Q: What does DD-r²SCANH with spin-orbit coupling give for Mg3ZnO4 in Pm-3m?
A: The Eg^dir − Eg (DD-r2SCANH) is 1.09 eV.

Q: What does r²SCAN+rVV10 give for La3HfO in Pm-3m?
A: The total magnetic moment per atom is 0.00 μ_B/atom.

Q: What does r²SCAN give for KSn in I4_1/acd?
A: The density is 3.42 g/cm^3, the energy relative to competing phases is -151 meV per atom and the cohesive energy is 2.43 eV atom⁻¹.

Q: What does r²SCAN give for Ta3C2O in C2/m?
A: The enthalpy of formation is -1.04 eV atom⁻¹.

Q: What does an independent-particle absorption spectrum (r²SCAN+rVV10, shifted to HSE06's gap) give for CuZn2InSe4 in I-42m?
A: The calculated absorption onset relative to the band gap is 0.04 eV, the birefringence Δn at 589 nm is 0.036 and the index of refraction at 589 nm is 2.91.

Task: estimate the r²SCAN result for the (201) β-SrGe(PO4)2 surface.
Answer: surface energy 0.83 J/m2

Q: What does r²SCAN give for YThN2 in P4/mmm?
A: The V/N is 16.1 Å3/atom.

Task: estimate the r²SCAN+rVV10 result for palladium(II) sulfite in P2_1/m.
Answer: r2SCAN-BTE κl ∥ a at 300 K 2.61 W/mK, b-axis lattice thermal conductivity at 300 K from the Boltzmann transport equation with r2SCAN 10.57 W/mK, c-axis κ_lat at 300 K from first-principles Boltzmann transport (r²SCAN) 6.32 W/mK, r2SCAN BTE mean free path Λ50 at 50% thermal conductivity accumulation at 300 K 25.0 nm, isotope-pure κph at T = 300 K, averaged over directions (BTE, r2SCAN) 6.10 W/mK and r2SCAN BTE 4ph share of heat-carrying phonon scattering at T = 300 K 32.6 %

Q: What does r²SCAN give for LaSnO in P4/nmm?
A: The Ep,mid/Ep,max of the three principal plasma energies is 1, the α_sol (flat surface) is 49 %, the T_vis (daylight, 10 nm thick film) is 42 %, the −ε′/ε″ (633 nm) is 0.04, the reflectance (633 nm) is 50 % and the reflectivity difference ΔR between polarisations at λ = 633 nm is 28 points.

Task: estimate the r²SCAN result for Co6Si2B in P-62m.
Answer: hyperbolic bandwidth 0.00 eV, chroma C* 4, lightness index L* 76, CIE a* 1, b* 4 and minimum plasma energy over polarizations 0.75 eV

Q: What does r²SCAN give for Mn4FeAl5 in P4/mmm?
A: The enthalpy of formation is -0.30 eV atom⁻¹.

Q: What does r²SCAN give for BaSb3O6 in R-3?
A: The V/N is 17.2 Å3/atom.

Task: estimate the GGA-PBEsol result for ScRu2 in P6_3/mmc.
Answer: logarithmic average phonon frequency ω_log 16.3 meV, clean-limit London penetration depth 64 nm, superconducting coherence length in the clean limit 33 nm, relative spread of the superconducting gap Δk across the Fermi surface 58 % and electron–phonon coupling constant times mean square phonon energy 265 meV²

Q: What does HSE give for Ag2In2GeS6 in Cc?
A: The calculated minimum direct energy gap is 2.02 eV.
Experimentally, it has an optical gap of 2.0 eV (single crystal, 200 K).

Task: estimate the HSEsol result for CdInSbTe in R3m.
Answer: calculated minimum direct energy gap 0.82 eV, calculated SOC-corrected band gap 0.54 eV, density 5.82 g/cm^3 and energy relative to competing phases 19 meV per atom

Task: estimate the r²SCAN result for PrPtSn in P-62m.
Answer: bulk elastic modulus 107 GPa

Task: estimate the GGA-PBEsol result for Ti6N5 in C2/m.
Answer: density 5.33 g/cm^3, energy relative to competing phases -37 meV per atom and density of states at the Fermi level 0.44 per eV per atom

Task: estimate the r²SCAN result for W2SiB2 in P4/mbm.
Answer: total magnetic moment per atom 0.00 μ_B/atom

Task: estimate the r²SCAN result for ThMnSi2 in Cmcm.
Answer: highest magnetic moment on any atom 3.04 μ_B, volume magnetization μ0M 0.00 T, Fermi-level spin polarization magnitude 0.00 % and ferromagnetic stabilization energy relative to the lowest competing magnetic order -21 meV per magnetic atom

Task: estimate the r²SCAN with independent particles and G0W0's gap, at long wavelengths result for Ba2MgH6 in P-3m1 (gap: G0W0, wavelength: 589, thickness: 500).
Answer: long-wavelength refractive index (IPA) 1.95 and IPA birefringence Δn(0) in the static limit 0.017

Q: What does r²SCAN+U give for NiV4(PO4)6 in P-1?
A: The modulus of rigidity is 66 GPa and the Young's modulus is 164 GPa.

Task: estimate the G₀W₀@r²SCAN, with spin-orbit coupling where it matters, at 300 K result for K2HfO3 in P6_3/mcm.
Answer: G0W0 hole density-of-states effective mass 2.71 m_e

Q: What does r²SCAN give for the (111) surface of Ga4GeS4 in Pa-3?
A: The surface energy is 0.64 J/m2.

Q: What does isotropic Eliashberg theory in r²SCAN give for Sr2Ni3 in Cmce?
A: The r2SCAN superconducting transition temperature from isotropic Eliashberg theory including any spin-orbit correction is 0.0 K.

Task: estimate the r²SCAN result for ZrRhCu in Pnma.
Answer: bulk elastic modulus 163 GPa

Task: estimate the r²SCAN, of the electrons alone, at long wavelengths result for Ga3SiCN3 in Pm.
Answer: refractive index anisotropy (Δn) 0.047 and optical index n 2.370

Task: estimate the r²SCAN+DMFT at 600 K with a fixed double counting result for Mn3Al2B2 in Cmmm.
Answer: T_vis of a 10 nm metal film from DMFT 32 %, paramagnetic gap from the DMFT optics calculation 0.0 eV, ratio of DMFT to DFT optical spectral weight up to 0.5 eV 81 %, α(5000 nm) from DMFT 21.8 per μm, reflectance at a wavelength of 5000 nm from dynamical mean-field theory 79 % and solar absorptance αs of a planar surface (DMFT) 48.9 %

Task: estimate the HSE06, of the electrons alone, at long wavelengths result for La2Zn2O5 in Pnma.
Answer: refractive index anisotropy (Δn) 0.016 and optical index n 2.023

Task: estimate the r²SCAN result for Sc5Ti3N8 in R-3m.
Answer: total magnetic moment per atom 0.00 μ_B/atom

Task: estimate the r²SCAN result for ZnTiNb2O8 in P2.
Answer: enthalpy of formation -2.80 eV atom⁻¹

Task: estimate the r²SCAN result for LaFe2Al10 in Cmcm.
Answer: density 4.17 g/cm^3, energy relative to competing phases 8 meV per atom, cohesive energy 4.07 eV atom⁻¹ and density of states at the Fermi level 0.43 per eV per atom

Q: What does r²SCAN give for strontium metaborate in Pbcn?
A: The modulus of rigidity is 39 GPa and the Young's modulus is 100 GPa.